* CrMgSrF₇ (P2₁/c), temperature: 300: Boltzmann equation in PET-OMat, on a structure that the potential relaxed and DFT didn't avg. phonon linewidth/frequency (300 K, BTE, ML potential) 6.00 %, relative coherence contribution to the lattice thermal conductivity at 300 K (BTE, machine-learned potential) 58.00 %, fraction of the scattering of heat-carrying phonons arising from four-phonon (4ph) processes at 300 K in a Boltzmann transport calculation with a machine learning interatomic potential (MLIP) 11.0 %, phonon mean free path at 50% cumulative lattice thermal conductivity at 300 K (BTE, machine-learning potential) 1.0 nm
* HgSe (F4̄3m), temperature: 300: Boltzmann equation in PET-MAD, on a structure that the potential relaxed and DFT didn't avg. phonon linewidth/frequency (300 K, BTE, ML potential) 14.53 %
* LiCl (Fm3̄m), temperature: 300: Boltzmann equation in PET-MAD, on a structure that the potential relaxed and DFT didn't avg. phonon linewidth/frequency (300 K, BTE, ML potential) 18.50 %
* Tl₂GeSe₃ (P1̄), temperature: 300: Boltzmann equation in PET-MAD, on a structure that the potential relaxed and DFT didn't avg. phonon linewidth/frequency (300 K, BTE, ML potential) 11.75 %